DFT results

1. Mg$_3$Pd$_4$Y [No. 123]: HSE06 density of states within about 0.2 eV of the Fermi level 0.291 states/eV per atom
2. Br$_4$OTlW [No. 12], under biaxial strain of +0.8% in the (100) plane: r²SCAN+rVV10 density of states within about 0.2 eV of the Fermi level 0.864 states/eV per atom, energy relative to the unstrained cell 1.559 meV/atom, mean in-plane stress, positive in tension 1.172 GPa
3. CuPdScSn [No. 216]: LDA density of states within about 0.2 eV of the Fermi level 0.366 states/eV per atom, mean Fermi velocity 5.453 10⁵ m/s
4. WC-type NNb [No. 187], sheared by +2.4% between the [11$\bar{2}$0] and [0001] axes: r2SCAN density of states within about 0.2 eV of the Fermi level 0.091 states/eV per atom, energy relative to the unstrained cell 4.415 meV/atom, shear stress 5.422 GPa
5. BiCdP [No. 24]: PBEsol density of states within about 0.2 eV of the Fermi level 0.038 states/eV per atom, shear modulus (Hill average) 17.81 GPa, Young's modulus (Hill average) 46.00 GPa, Poisson's ratio (Hill average) 0.291, longitudinal speed of sound in a polycrystal 2.862 km/s, transverse speed of sound in a polycrystal 1.553 km/s
6. HfZrW2Ge2 [I4mm]: PBEsol density of states within about 0.2 eV of the Fermi level 0.474 states/eV per atom, shear modulus (Hill average) 44.97 GPa, Young's modulus (Hill average) 124.7 GPa, elastic constant C11 199.2 GPa, elastic constant C12 195.2 GPa, elastic constant C13 130.4 GPa
7. RhTi$_3$ [No. 223]: PBEsol+SOC density of states within about 0.2 eV of the Fermi level 1.472 states/eV per atom
8. LaO [I-43m]: r2SCAN density of states within about 0.2 eV of the Fermi level 0.687 states/eV per atom
9. CoRuTa$_6$ [No. 200]: HSE06 density of states within about 0.2 eV of the Fermi level 0.441 states/eV per atom
10. Co$_4$ScZn [No. 216], +3% [111] uniaxial strain: r2SCAN density of states within about 0.2 eV of the Fermi level 0.917 states/eV per atom, spin polarisation near the Fermi level -51.37 %, largest spin moment on one atom 1.767 μB, energy relative to the unstrained cell 4.645 meV/atom, uniaxial stress, positive in tension 4.172 GPa
11. CuInTe$_2$ [No. 160]: TPSS density of states within about 0.2 eV of the Fermi level 0.124 states/eV per atom
12. CaMg$_4$Sn$_2$SrZn$_2$ [No. 38]: LDA density of states within about 0.2 eV of the Fermi level 0.397 states/eV per atom
13. Li$_2$Ni$_3$Si [No. 166]: HSE06 density of states within about 0.2 eV of the Fermi level 0.272 states/eV per atom, shear modulus (Hill average) 60.92 GPa, Young's modulus (Hill average) 155.3 GPa, elastic constant C11 192.5 GPa, elastic constant C12 64.71 GPa, elastic constant C13 74.86 GPa
14. Mg2LuAg [F-43m]: LDA density of states within about 0.2 eV of the Fermi level 0.613 states/eV per atom, mean Fermi velocity 4.879 10⁵ m/s
15. Mo$_3$Nb$_2$W [No. 35]: PBEsol density of states within about 0.2 eV of the Fermi level 0.569 states/eV per atom, shear modulus (Hill average) 99.91 GPa, Young's modulus (Hill average) 264.5 GPa, Drude plasma energy (mean over directions) 6.870 eV, resistivity times mean free path, ρλ (mean over directions) 8.120 10⁻¹⁶ Ω m², Poisson's ratio (Hill average) 0.324
16. AgAl$_2$Zr [No. 123]: HSE06 density of states within about 0.2 eV of the Fermi level 0.290 states/eV per atom, mean Fermi velocity 7.255 10⁵ m/s